Task: estimate the AMSET without the carriers' screening of phonons (r²SCAN's bands fitted to HSE06's, with spin-orbit coupling) result for Hg4As3P5 [P1].
Answer: μ_h (AMSET, 600 K) 48 cm²/(V s), peak thermoelectric power factor (PF) for holes calculated with AMSET at 600 K 15.1 μW/(cm K²), AMSET thermopower at 600 K for 10¹⁹ cm⁻³ hole doping 333 μV/K, p-type zT_max at 600 K for an assumed κ_lat 0.55, hole drift mobility along the second-best axis at T = 600 K from AMSET 48 cm²/(V s) and inverse hole lifetime due to polar phonons in the impurity-free crystal at 600 K 63.7 per ps

Task: estimate the AMSET without the carriers' screening of phonons (r²SCAN's bands fitted to HSE06's, with spin-orbit coupling) result for triclinic Ge8Se7S [No. 2].
Answer: μ_h (AMSET, 600 K) 15 cm²/(V s), peak thermoelectric power factor (PF) for holes calculated with AMSET at 600 K 14.4 μW/(cm K²), AMSET thermopower at 600 K for 10¹⁹ cm⁻³ hole doping 431 μV/K, p-type zT_max at 600 K for an assumed κ_lat 0.60, hole drift mobility along the second-best axis at T = 600 K from AMSET 13 cm²/(V s) and inverse hole lifetime due to polar phonons in the impurity-free crystal at 600 K 106.3 per ps